Simulation summary

a single N atom inserted into amorphous W64B20N16 (mean value for the set of cells) was studied in r2SCAN on a learned potential's geometries (remark: exchange with the host's own atoms wasn't searched, and may be easier; a learned potential made the glass), where its average hopping distance along the lowest-barrier endless path equals 1.3 Å.
H3PO4-assisted hydrolysis of the Si–N bond in the SiCN cluster model SiF3-N(CH3)2 in aqueous solution (associative pathway, 3 additional explicit waters, etchant concentration 1 mol/L) was studied in PBE0-D3(BJ)/SMD//B3LYP-D4 (remark: this method missed its lab check), where its Gibbs energy of the third reaction intermediate (adduct) minus the summed Gibbs energies of the individual reactants at 25 °C equals -51.8 kJ mol⁻¹ and its ΔGPC relative to isolated reactants (T = 25 °C) equals -93.7 kJ mol⁻¹.
Within HSE06, Fe on Mg's site in MgZn3Se4 (P-43m) (an ordered alloy) (remark: this method missed its lab check on levels) is found to have a zero-phonon line (ZPL) for electron capture at q = +1 of 2.13 eV, a relaxation energy E_rel (electron capture, initial charge +1) of 0.29 eV, a mean phonon energy of the q → q − 1 electron-capture transition with q = +1 of 25 meV, a lower-bound estimate of the Huang–Rhys parameter S for electron trapping in charge state +1 of 11.6, a classical electron capture barrier ΔEb (initial charge +1) of 2.90 eV and a peak emission energy Eem for electron capture at charge +1 (if radiative) of 1.83 eV.
Within G0W0@r2SCAN + r2SCAN+rVV10 relaxation energies, platinum on the indium site (Pt_In) in cubic ordered In0.75Al0.25As (P-43m) (alloy with an ordered atomic arrangement) (remark: spin-orbit coupling matters here, and is left out; less sure for a partly filled d or f shell; not converged with the cell's size; not checked against measurements) is found to have a transition level ε(0/+1) measured from the VBM of 0.31 eV.